Simulation summary

When thermal ALD of W on W(110) from WOCl4, then H2 (doses: 10 Pa for 2 s then 100 Pa for 10 s, with 5 s purges) is calculated with a mean-field microkinetic model on RPBE//rev-vdW-DF2 (worse than guessing on published processes) (remark: this model missed its lab check; depends on steps whose barriers are unknown; no growth of W; that may be false, as this functional puts deposition too far uphill), the net W atom uptake per ALD cycle at 100 °C is 0.00 atoms/nm², the net W atom uptake per ALD cycle at 200 °C is 0.00 atoms/nm², the net W atom uptake per ALD cycle at 300 °C is 0.052 atoms/nm² and the net W atom uptake per ALD cycle at 400 °C is 0.089 atoms/nm².